Simulation summary

Rb2NaLi3H6 (C2) | r2SCAN+D3(BJ) (remark: doubtful: the cell and its end members may not have kept one structure) | energy of mixing ΔE_mix (reference states: RbNa2H3 and RbLi2H3, both in space group Immm) 11.34 meV per atom